First-principles data

Within DFT-PBEsol, AgSc4AlSe8 (#111) is found to have a Debye temperature ΘD from the average sound velocity of 113.0 K.

La2CuAu3Pb4 (P-4m2) (on the lattice of La2CuAu3Sn4) was studied in DFT (LDA) (remark: doubtful), where its near-Fermi-level density of states (DOS, window half-width ≈ 0.2 eV) equals 0.363 states/eV per atom.

wolframite-type manganese molybdate (#13) (-2.25% biaxial strain in the (001) plane, other dimensions held) was studied in PBEsol+DMFT, where its maximum dynamically screened moment of a d shell in the paramagnetic state equals 4.698 μ_B and its maximum instantaneous local moment of a d shell equals 4.731 μ_B.

InPd6Te (P4/mmm) (+1% uniaxial strain along [110]) was studied in SevenNet-l3i5 (machine-learned potential), where its mean atomic volume equals 17 A^3/atom.

Within BLYP+D3(BJ), CdZnTe2 (#33) (-3.6% uniaxial strain along [001], other dimensions held) is found to have a conduction-band effective mass of 0.08 m_e.

Within rev-vdW-DF2, MoWS3Se (#160) is found to have an enthalpy of formation of -0.9 eV atom⁻¹.

Li2TlICl2 (I-42m) was studied in DFT (LDA), where its conduction-band effective mass equals 0.48 m_e.

Within LAK, Sc4RhAg3 (#123) (remark: doubtful: it includes the strain energy of another functional's geometry) is found to have an enthalpy of formation of -0.3 eV atom⁻¹.

Within rev-vdW-DF2, Al4N2PAs (Pmm2) is found to have a reflectance R at λ = 589 nm of 26.36 %, a RI at 589 nm of 2.825, an extinction coefficient k at 589 nm of 0.846, a RI at 193 nm of 1.740 and an extinction coefficient k at 193 nm of 1.837.

Within mBEEF, InAl3Sb2As2 (#160) (-0.75% biaxial strain in the (0001) plane) is found to have an energy relative to the unstrained structure of 1.348 meV per atom and an average in-plane stress (tensile positive) of -1.020 GPa.

Ba5Bi2OSe (P4/mmm) was studied in DFT-PBEsol, where its conduction-band effective mass equals 0.16 m_e.

SrPbNb4O12 (#10) was studied in SevenNet-l3i5 (machine-learned potential), where its mean atomic volume equals 14 A^3/atom.

Within rev-vdW-DF2, NbS2 (niobium disulfide) (#194) is found to have an enthalpy of formation of -1.2 eV atom⁻¹. Experiment gives NbS2 (phase not stated) a formation enthalpy of -356 kJ/mol (298.15 K).

Y4SnPTe2 (#10) (P2/m order with 46% unlike pairs) was studied in DFT (r2SCAN), where its near-Fermi-level density of states (DOS, window half-width ≈ 0.4 eV) equals 0.299 states/eV per atom.

Within DFT (r2SCAN), BiNiO3 (bismuth nickelate) (#161) (+1% uniaxial strain along [0001]) is found to have an energy relative to the unstrained structure of 0.452 meV per atom and a uniaxial stress (+ tensile, − compressive) of 1.590 GPa.

In2BiSb (P21/m) (+0.75% biaxial strain in the (100) plane) was studied in DFT-PBEsol, where its mean atomic volume equals 28 A^3/atom.